First-principles data

According to DFT-r2SCAN, the W adatom on the terminating Si layer of the C11b WSi2(112) slab (top atoms shifted to the lowest form found in the cut's own cell) (remark: this method missed its lab check on pure metals' adatoms; its lowest form is W on Si's site plus Si adatom; a lower path may exist; may depend on the cell's size; uses lower magnetic states in which it wasn't relaxed; this form of the face wouldn't be stable in equilibrium) has a migration energy Em for motion along [11-1] of 1.52 eV, a transition state energy ETS along [11-1] with the unreconstructed defect as the energy zero of 1.33 eV, a migration energy Em for motion across [11-1] of 1.44 eV and a height of the saddle point above the unreconstructed defect for motion across [11-1] of 1.26 eV.
At the r2SCAN+rVV10 level, SiH3(NMe2) adsorbed on α-cristobalite SiO2(101) with 4.9 Cl per nm² (coverage 0.61 per nm², intact) shows a net Bader charge of the adsorbate of 0.01 e and an adsorption-induced vacuum level shift of -0.11 eV.
At the DFT-r2SCAN level, Be-doped BAs (F-43m, 3.12% of B sites substituted, 1.1×10²¹ cm⁻³) (periodic array of neutral dopants, at the undoped r2SCAN lattice, no spin-orbit coupling) (remark: not checked against measurements) shows an EV − EF of 0.377 eV and a distance of the Fermi level below the bottom of the conduction band of 1.690 eV.
At the HSE06 ΔSCF on r2SCAN geometries level, a complex of substitutional Ga on the In site and substitutional Ti on the In site (GaIn–TiIn) in c-indium sesquioxide (charge +1, on the In site with 6 O at 2.13 to 2.23 Å, atom: Ga with 5 O at 1.97 to 2.06 Å, part of the defect) (remark: such values missed their lab check, which had only other elements) shows a Ga 2p core-level binding energy shift relative to substitutional Ga on the In site in charge state 0 of 0.55 eV.
At the PBEsol on HSE06 geometries level, a complex of an O interstitial and an O interstitial (O_i–O_i) in cubic yttrium(III) oxide (charge -1, spin 1/2, about C1 symmetry, nucleus: O with 1 O at 2.22 Å and 4 Y at 2.26 to 2.39 Å, part of the defect and with the most spin) (remark: this charge is never the stable one) shows an isotropic hyperfine interaction with the oxygen-17 nucleus of -42.9 MHz, an anisotropic part b of the ¹⁷O hyperfine interaction (A∥ = a_iso + 2b) of -73.1 MHz, a ¹⁷O quadrupole coupling constant of -8.64 MHz and a local spin population from Voronoi analysis of 0.479 electrons.
According to rev-vdW-DF2//r2SCAN+rVV10, acetylacetone (enol) adsorbed on Ge(111), with one Cl on each top Ge atom (coverage 0.80 per nm², intact) (remark: not checked against measurements) has an E_slab+ads − E_slab − E_ads,free of -0.37 eV.
At the LAK on r2SCAN geometries level, an In atom (bonded to 5 O; 2.61 Å from the defect) at an O vacancy (charge +2; the missing O was bonded to 3 In and 1 Ga; nearest metals In at 2.0 Å, In at 2.0 Å, Ga at 2.2 Å, In at 2.6 Å and Ga at 3.7 Å) in a-In-Ga-O (cation ratio In:Ga = 3:1) (remark: such values missed their lab check, which had only other elements; a learned potential made the glass) shows a ¹¹⁵In C_Q of -149 MHz.
According to PBEsol on HSE06 geometries, an O vacancy (charge +1; spin moment 1 μB; 0.1 Å into the amorphous Al2O3 from the interface; nearest its centre are O at 0.3 Å, Al at 1.8 Å and Zr at 2.1 Å) in a stack of amorphous Al2O3 with an amorphous ZrO2 overlayer (remark: atoms' shifts narrowly missed their lab check; one small model of the interface; atoms move off their sites; the defect has rebonded away from its first site) has a defect-induced initial-state O 1s core-level shift for one atom 3.3 Å from the defect center of 0.26 eV, a defect-induced initial-state O 1s core-level shift for one atom 3.4 Å from the defect center of 0.17 eV, a defect-induced initial-state O 1s core-level shift for one atom 3.5 Å from the defect center of 0.18 eV, a defect-induced initial-state Al 2p core-level shift for one atom 3.5 Å from the defect center of 0.17 eV and a defect-induced initial-state Al 2p core-level shift for one atom 3.6 Å from the defect center of 0.28 eV.
According to harmonic transition-state theory on rev-vdW-DF2, the reaction Al(iPr-amd)(CH3)2* → Al(iPr-amd)(CH3)* + CH3* on Al-terminated Ni2Al3(10-11) (iPr-amd: N,N'-diisopropylacetamidinate) (remark: this method missed its lab check on barriers; the barrier may be too low, as DFT didn't follow the whole path; the barrier may be far too high, as the path may not begin at the reactant's lowest pose) has a log10 of the forward rate constant in s⁻¹ at 200 °C of 6.5, a log10 of the forward rate constant in s⁻¹ at 300 °C of 7.9, a log10 of the forward rate constant in s⁻¹ at 400 °C of 8.8, a 300 °C reverse rate constant per site at unit coverages, log10(k/s⁻¹) of -0.7 and a log10 of the reaction probability per gas-surface collision at 300 °C of 0.0.
At the DFT-r2SCAN level, Si3Ge:Sn (P-4m2, [Sn] = 3.8×10²⁰ cm⁻³, 1.04% of Si sites) (ordered alloy, periodic array of neutral dopants, site beside 2 Si and 2 Ge, at the undoped r2SCAN lattice, site symmetry mm2) (remark: not checked against measurements; another form is close in energy, and other methods may prefer it) shows a Δc/c upon cell relaxation of 0.154 %, a lattice strain perpendicular to the c axis upon cell relaxation of 0.153 %, a dopant lattice expansion coefficient β = (Δa/a)/N of 4.08 Å3 and a theoretical band gap change due to dopant-induced lattice strain alone of 0.010 eV.
At the PBE0-D3(BJ)/SMD//B3LYP-D4 with no outer waters level, the aqueous conversion of [Ge(H3SiO4)2(OH)3]⁻ (trigonal bipyramidal, singlet, ligand bound by 2 O, protonated at O ×6) to [Ge(H2SiO4)(H3SiO4)(OH)2]⁻ (tetrahedral, singlet, ligand bound by 2 O, protonated at O ×5) (balanced by liquid water; ligand, in any protonation state: silicate) (remark: not checked against measurements) shows a ΔG⦵ at 25 °C of -0.7 kJ/mol.
At the HSE06 on r2SCAN+rVV10 geometries level, 2H-phase MoTe2 (P63/mmc) with 2.08% Si-for-Te substitution (dopant concentration 5.4×10²⁰ cm⁻³) (bulk layered crystal, periodic array of neutral dopants, at the undoped r2SCAN+rVV10 lattice, no spin-orbit coupling) (remark: not checked against measurements) shows a valence-band shift ΔEv relative to the undoped crystal, aligned at the host cores of -0.020 eV, a VBM spectral weight of 95 %, a projection of the VBM state onto Si of 0.1 %, a host-core-aligned shift of the conduction band minimum (CBM) with doping of 0.004 eV, an unfolded spectral weight of the conduction band minimum of 93 % and a CBM weight on Si of 0.2 %.
According to r2SCAN on HSE06 geometries, the Ag interstitial (Ag_i) in beta-trisilicon tetranitride (charge 0, spin 1/2, about C3h symmetry, nucleus: N with 3 Si at 1.75 to 1.77 Å and 1 Ag at 2.53 Å, 2.53 Å from the atom with the most spin, mean of 3 alike) has a ¹⁴N nuclear quadrupole coupling constant of -2.06 MHz and a local spin population from Voronoi analysis of 0.062 electrons.
At the HSE06-D3(BJ)//r2SCAN+rVV10 level, the etch reaction MgF2(s) + C2H6(g) → MgF(C2H5)(g) + HF(g) of bulk MgF2 [P42/mnm] (remark: only r2SCAN+rVV10 has a lab check's verdict) shows an energy change of the overall reaction per etched atom of 6.31 eV.
At the r2SCAN on HSE06 geometries level, a complex of substitutional Lu on the Hf site and substitutional Nb on the Hf site (LuHf–NbHf) in monoclinic hafnium dioxide [P21/c, no. 14] (charge -1, spin 1/2, about C1 symmetry, nucleus: O with 1 Nb at 2.02 Å and 2 Hf at 2.07 to 2.12 Å, 2.02 Å from the atom with the most spin) shows a local spin population from Voronoi analysis of 0.031 electrons.
At the RPBE//rev-vdW-DF2 level, the reaction Sc(CH3C(O)CHC(CH2)O)(acac)* → Sc(acac)* + CH3C(O)CHC(CH2)O* on Sc/Si-terminated ScSi(010) (axes c < a < b) (acac: acetylacetonate) (remark: only an estimate, as no saddle converged) shows a transition-state energy relative to the adsorbed reactant of 2.55 eV.
According to harmonic transition-state theory on optB88-vdW//rev-vdW-DF2, AlCl2* → AlCl* + Cl* on Al/Cu-terminated θ-CuAl2(101) (remark: the same calculation in rev-vdW-DF2 missed its lab check on barriers) has a log10 of the forward rate constant in s⁻¹ at 200 °C of 8.5, a log10 of the forward rate constant in s⁻¹ at 300 °C of 9.2, a log10 of the forward rate constant in s⁻¹ at 400 °C of 9.6 and a 300 °C reverse rate constant per site at unit coverages, log10(k/s⁻¹) of 9.1.
According to DFT-r2SCAN, Cu (fcc) sigma-3 (111)[1-10] symmetric tilt grain boundary containing V (one solute atom per 0.66 nm²) (remark: only its sign was checked against measurements) has a free-surface minus interface segregation energy per solute atom (Rice-Wang, negative = embrittling), with the most stable site on either fracture surface of -0.03 eV and an areal change in separation energy caused by the solute, for the most favorable site on either fracture surface of -0.01 J/m2.
According to DFT (LDA), Hf0.5Zr0.5O2 with the monoclinic P21/c structure and dual cation substitution by Y (6.25%) and P (6.25%) (stress-free, one quasi-random Hf14Zr14Y2P2O64 cell) (remark: not checked against measurements) has an average ion-clamped dielectric constant ε∞ of 4.92.
At the binary-encounter-Bethe (BEB) theory on G0W0 levels//ωB97X-D3(BJ) level, gaseous MoF3Cl2 (name: dichlorotrifluoromolybdenum) (remark: not checked against measurements) shows a 100 eV total electron ionisation (EI) cross-section of 13.9 Å², a 200 eV total electron ionisation (EI) cross-section of 11.8 Å², a 500 eV total electron ionisation (EI) cross-section of 7.35 Å² and a 1000 eV total electron ionisation (EI) cross-section of 4.56 Å².
According to LAK on r2SCAN geometries, a Zn atom (bonded to 4 O; 3.73 Å from the defect) at an O vacancy with one H 4.4 Å away (charge +1; as H on metal; the missing O was bonded to 2 Ga and 1 Zn; the metals nearest to the vacant site are Ga at 1.8 Å, Ga at 2.0 Å, Zn at 2.7 Å, Zn at 2.9 Å and Zn at 3.2 Å) in amorphous InGaZnO4 generated with a cooling rate of 3 K/ps (remark: such values missed their lab check; a learned potential made the glass) has a ⁶⁷Zn quadrupole coupling C_Q (eQV_zz/h) of -22.2 MHz.
At the RPBE on r2SCAN+rVV10 geometries level, (100)-oriented t-ZrO2 (P42/nmc) between two nickel (001) electrodes shorted together (8 cation planes thick, clamped to the polar phase's lattice, pseudocubic indices, fourfold axis in the plane along the polar phase's long axis, fcc Ni strained to fit the film, abrupt single-domain model) (remark: the same calculation in HSE06 missed its lab check) shows an electron barrier height averaged over both interfaces of 0.90 eV and a hole barrier height averaged over both interfaces of 3.25 eV.
At the r2SCAN on r2SCAN+rVV10 geometries level, a surface Mo atom (bonded to 10 Mo, and to 2 C and Pt of the adsorbate; 0.1 Å above the adsorbate-free surface's top heavy atom) beside intact adsorbed Pt(MeCp)Me3 on bare Mo(110) (coverage 0.89 per nm²) (remark: partly dissociated, with a bond stretched by over 18%) shows a Bader charge on Mo in the ground state of 0.36 e and a Mo Bader charge (core-hole state, incl. hole charge) of -0.09 e.
At the DFT-r2SCAN level, a complex of substitutional Be on the Al site and an Al vacancy defect (BeAl–VAl) in theta-aluminium oxide [C2/m, no. 12] (in the lowest form on its migration path) (remark: the pair may not be bound; a rival form or path lies close; an unsure charge correction; not checked against measurements) shows a ΔV_rel (q = -4, EF = EV) of -3.5 Å3 and a relaxation volume in charge state -4 with the Fermi level at the conduction band minimum of -32.3 Å3.
According to r2SCAN + T-matrix and Boltzmann transport, the Fe interstitial (Fe_i) in tetragonal rutile stannic oxide (charge +2, 4 unpaired electrons, no free-carrier scattering, 1e20 defects/cm³) (remark: this method missed its lab check on dopants that give free carriers; the defect's scattering is probably a little low; leaves out scattering by the defect's spin or reorientation) has an average inverse phonon lifetime due to defects at 1.5 THz of 2.7 ns⁻¹, an average inverse phonon lifetime due to defects at 2 THz of 11 ns⁻¹, an average inverse phonon lifetime due to defects at 3 THz of 120 ns⁻¹, an average inverse phonon lifetime due to defects at 4 THz of 100 ns⁻¹, an average inverse phonon lifetime due to defects at 6 THz of 120 ns⁻¹ and an average inverse phonon lifetime due to defects at 8 THz of 120 ns⁻¹.
At the DFT-HSE06 level, interstitial Pt in Mg3CdTe4 [P-43m] (an ordered alloy) (remark: a lower state may be missing; this method missed its lab check) shows a lowest charge state that is stable of 0.00 e.
According to CCSD(T)//ωB97X-D3(BJ), the gas-phase dissociative electron attachment e⁻ + LaCl2(NEtMe) → LaCl(NEtMe) + Cl⁻ (remark: not checked against measurements) has a thermochemical threshold Eth(0 K) of 1.85 eV.
According to DFT-PBEsol, Fe ad-cluster of 5 atoms on Rh(111) (lowest flat-lying form) (remark: its magnetic state differs between methods) has a smallest Fe-Fe separation within the cluster of 2.40 Å, a shortest distance to a surface Rh atom of 2.36 Å, a Bader net charge on the supported cluster (positive = electron-deficient) of 1.48 e, a μ_spin(cluster), Hirshfeld of 8.9 μ_B and an adhesion energy relative to the free cluster frozen in its supported geometry (positive = bound) of 13.86 eV.
At the rev-vdW-DF2 level, an ordered monolayer of the phosphonic acid C11H23O3P (R-PO(OH)2 → RPO3H* + ½ H2, R = undec-10-enyl) on bare Ni(111) (3.85 molecules per nm², 1 per cell) (remark: this kind of calculation missed its lab check) shows a d_SAM (top uncoated-surface atom to top adsorbate atom, excl. H) of 12.5 Å.
According to PBEsol on r2SCAN geometries, Be_i diffusion in vanadium mononitride [P-6m2, no. 187] (remark: not checked against measurements) has an Em (3D) of 5.11 eV and a dissolution energy of Be at the rate-limiting saddle point (reference: bulk beryllium) of 7.07 eV.
At the RPBE at r2SCAN's lattice level, a complex of substitutional Cl on the Se site and substitutional N on the Se site (ClSe–NSe) in zinc blende ZnSe [F-43m, no. 216] (charge 0, Cs symmetry) shows an average N–Zn bond length (4 bonds of the defect N, 64-site supercell, single k-point) of 1.970 Å.
According to DFT-r2SCAN, a Zn atom (with a share of the trapped electrons; neighbours O at 1.99 and 2.04 Å; nearest metal Zn at 2.38 Å; 2.75 Å from the defect) at interstitial H (charge -1; as a hydroxyl; nearest metals Ga at 2.4 Å, Zn at 2.6 Å, Zn at 2.7 Å, Zn at 3.1 Å and Ga at 3.2 Å) in amorphous Ga-Zn oxide (Ga:Zn = 2:1) (remark: not checked against measurements; a learned potential made the glass; metals trap two of the electrons; without the cell's charged background, about 0.2 eV higher per unit of positive charge; with the core hole its sign may differ) has an initial-state Zn 1s binding energy relative to the average for zinc in the defect-free film of 0.79 eV and an initial-state ΔBE(Zn 1s) vs. the same atom without the defect of 0.65 eV.